First-principles data

Compound  Space group  Case  Theory  Remark  Result
WPd6In  P4/mmm  -  vdW-DF3-opt2  -  density of states within about 0.4 eV of the Fermi level 0.662 states/eV per atom
MnGaAl  Amm2  -  r2SCAN meta-GGA  -  density of states within about 0.4 eV of the Fermi level 0.432 states/eV per atom; spin polarisation near the Fermi level -16.11 %; largest spin moment on one atom 2.365 μB
Ta4AlGe  I422  -  r2SCAN+SOC  -  density of states within about 0.4 eV of the Fermi level 0.543 states/eV per atom
CaPtPdGa2  I-4m2  neutral Pd vacancy defect, periodic cell with 25 atoms  DFT (PBEsol)  -  density of states within about 0.4 eV of the Fermi level 0.442 states/eV per atom
Sn5Ge7  P3  As substituting for Ge (next to 1 Ge and 3 Sn), 1 in 21  HSE06 hybrid DFT  -  density of states within about 0.4 eV of the Fermi level 0.169 states/eV per atom
Ta3W2  I4/mmm  Re on the W site, site fraction 1/10  DFT-LDA  -  density of states within about 0.4 eV of the Fermi level 0.851 states/eV per atom
Pt4SSe7  P3m1  Rh on the Pt site (site 4 of 4), site fraction 1/12  optB88-vdW  -  density of states within about 0.4 eV of the Fermi level 0.194 states/eV per atom
Ta2RuCo5  Cmmm  -  r2SCAN+SOC  -  density of states within about 0.4 eV of the Fermi level 0.926 states/eV per atom
Ta2Zn3Al3  Pmmm  -  r2SCAN+D3(BJ)  -  density of states within about 0.4 eV of the Fermi level 0.286 states/eV per atom
YNi4GaAl2  R-3m  -  HISS  doubtful: the average over energy may be far from the value at the Fermi level itself, and can even change the other way  density of states within about 0.4 eV of the Fermi level 0.343 states/eV per atom
Co6Ni7Cu  P3m1  Zn substituting for Co (site 1 of 6), 16.7% Zn  HSE06 hybrid DFT  doubtful: the cell isn't fully relaxed  density of states within about 0.4 eV of the Fermi level 0.378 states/eV per atom; spin polarisation near the Fermi level -40.27 %; net spin moment of the cell 15.7 μB; largest spin moment on one atom 2.148 μB
hexagonal ZrO  P-62m  Pt substituting for Zr (3-fold site), 5.56% Pt  DFT-LDA  -  density of states within about 0.4 eV of the Fermi level 0.209 states/eV per atom